Calculated properties

compound & case & theory & remark & vacuum level (VL) shift due to the adsorbate, referenced to the adsorbate-free surface [eV] \\
\hline
a-Si3N4 terminated by F (4.3 nm⁻²) and NH (4.3 nm⁻²) & reacted HBr (split into Br (with no bond to the surface) and H (on N)), 0.86 nm⁻² coverage & r²SCAN on r²SCAN+rVV10 geometries & one small patch, and a learned potential made the glass; the surface is metastable, as it has a lower form; other products may be lower & 1.26 \\